Calculated properties

compound	case	functional	remark	maximum deposition temperature within the ALD window, scanned from 50 to 400 °C [°C]
thermal ALD of Ru on Ru(0001) from Ru(cymene)(tmm), then O3, then H2	doses: 10 Pa for 2 s then 100 Pa for 10 s then 100 Pa for 10 s, with 5 s purges, cymene: p-cymene, tmm: trimethylenemethane	a mean-field microkinetic model on optB88-vdW//rev-vdW-DF2 (worse than guessing on published processes)	this model missed its lab check; the model has no sink for the precursor's carbon, so any that stays limits growth; no sign that the precursor is stable	400